stack of MoSe2, MoSe2 and WSe2 (bottom to top) in AbA BcB AbA stacking, stacking listed bottom to top, anions in uppercase, layers strained to a common in-plane lattice constant / r2SCAN+rVV10 (remark: not checked against measurements) / contribution of layer 2 from the bottom to the conduction band minimum 0.00 % / contribution of layer 3 from the bottom to the conduction band minimum 0.00 %
3-layer WS2 with AbA BcB AbA stacking, anion positions in capital letters, lowest atomic plane first / r2SCAN+rVV10 (remark: not checked against measurements) / contribution of layer 2 from the bottom to the conduction band minimum 0.00 % / contribution of layer 3 from the bottom to the conduction band minimum 50 %
3-layer stack of BN in Ab Bc Cb stacking, anion positions in capital letters, lowest atomic plane first / HSE06 on r2SCAN+rVV10 geometries (remark: not checked against measurements) / contribution of layer 2 from the bottom to the conduction band minimum 50 % / contribution of layer 3 from the bottom to the conduction band minimum 33 %
3-layer stack of GaSe in AbbA BccB CbbC stacking, anion positions in capital letters, lowest atomic plane first / HSE06 on r2SCAN+rVV10 geometries (remark: not checked against measurements) / contribution of layer 2 from the bottom to the conduction band minimum 41 % / contribution of layer 3 from the bottom to the conduction band minimum 28 %
stack of α-In2Se3-type In2S3 (fourfold side down), α-In2Se3-type In2S3 (fourfold side down) and α-In2Se3-type In2S3 (fourfold side up) (bottom to top) in AbBcA BaAcB AcBbA stacking, anion positions in capital letters, lowest atomic plane first / r2SCAN+rVV10 (remark: not checked against measurements; rough, as the gap is nearly or fully closed) / contribution of layer 2 from the bottom to the conduction band minimum 5 % / contribution of layer 3 from the bottom to the conduction band minimum 1 %
3-layer stack of WSi2N4 in AbBcBbA CaAbAaC AcCbCcA stacking, anion positions in capital letters, lowest atomic plane first / HSE06 on r2SCAN+rVV10 geometries (remark: not checked against measurements) / contribution of layer 2 from the bottom to the conduction band minimum 0.00 % / contribution of layer 3 from the bottom to the conduction band minimum 0.00 %
a stack of MoS2, WS2 and MoS2 (bottom to top) in AbA CaC AbA stacking, sites lettered from the bottom, anions in capitals, strained to a common lattice / r2SCAN+rVV10 (remark: not checked against measurements) / contribution of layer 2 from the bottom to the conduction band minimum 0.00 % / contribution of layer 3 from the bottom to the conduction band minimum 50 %
a 3-layer stack of MoSi2N4 in AbBcBbA CaAbAaC AbBcBbA stacking, sites lettered from the bottom, anions in capitals / r2SCAN+rVV10 (remark: not checked against measurements) / contribution of layer 2 from the bottom to the conduction band minimum 0.00 % / contribution of layer 3 from the bottom to the conduction band minimum 50 %
3-layer stack of InSe in AbbA BaaB AbbA stacking, anion positions in capital letters, lowest atomic plane first / HSE06 on r2SCAN+rVV10 geometries (remark: not checked against measurements) / contribution of layer 2 from the bottom to the conduction band minimum 41 % / contribution of layer 3 from the bottom to the conduction band minimum 30 %
MoSe2 multilayer with 3 layers ordered AbA, CaC, AbA from bottom to top, anion positions in capital letters, lowest atomic plane first / rev-vdW-DF2 with spin-orbit coupling (remark: not checked against measurements) / contribution of layer 2 from the bottom to the conduction band minimum 55 % / contribution of layer 3 from the bottom to the conduction band minimum 23 %
stack of α-In2Se3 (fourfold side down), α-In2Se3 (fourfold side down) and α-In2Se3 (fourfold side up) (bottom to top) in AbBcA CbBaC AcBbA stacking, anion positions in capital letters, lowest atomic plane first / HSE06 on r2SCAN+rVV10 geometries (remark: not checked against measurements) / contribution of layer 2 from the bottom to the conduction band minimum 6 % / contribution of layer 3 from the bottom to the conduction band minimum 1 %
stack of α-In2Se3-type Ga2Se3 (fourfold side down), α-In2Se3-type Ga2Se3 (fourfold side down) and α-In2Se3-type Ga2Se3 (fourfold side up) (bottom to top) in AbBcA BcCaB CbAaC stacking, anion positions in capital letters, lowest atomic plane first / HSE06 on r2SCAN+rVV10 geometries (remark: not checked against measurements) / contribution of layer 2 from the bottom to the conduction band minimum 4 % / contribution of layer 3 from the bottom to the conduction band minimum 0.00 %
3-layer stack of GaS in AbbA BccB AbbA stacking, anion positions in capital letters, lowest atomic plane first / r2SCAN+rVV10 (remark: not checked against measurements) / contribution of layer 2 from the bottom to the conduction band minimum 66 % / contribution of layer 3 from the bottom to the conduction band minimum 17 %
3-layer stack of H-MoTe2 in AbA CaC AcA stacking, anion positions in capital letters, lowest atomic plane first / HSE06 on r2SCAN+rVV10 geometries (remark: not checked against measurements) / contribution of layer 2 from the bottom to the conduction band minimum 52 % / contribution of layer 3 from the bottom to the conduction band minimum 33 %
a 3-layer stack of WSe2 in AbA BcB AbA stacking, sites lettered from the bottom, anions in capitals / rev-vdW-DF2 with spin-orbit coupling (remark: not checked against measurements) / contribution of layer 2 from the bottom to the conduction band minimum 40 % / contribution of layer 3 from the bottom to the conduction band minimum 30 %